shorted metal-ferroelectric-metal structure of Pca2_1 Hf0.5Zr0.5O2(111) with Ru(0001) as top and bottom electrodes, 6 cation planes thick, ordered alloy, hcp Ru strained to fit the film, abrupt single-domain model, polarization counted from cubic fluorite, with Hf in place of all the outermost cations at its top interface by r²SCAN+rVV10 (remark: not checked against measurements) → ΔΦ_Bn (mean of top and bottom interfaces, up minus down polarization) -0.03 eV, net energy change on reversing the polarization from down to up -0.01 J/m², top-electrode voltage needed to cancel the built-in energy bias between the two polarities, to first order 0.02 V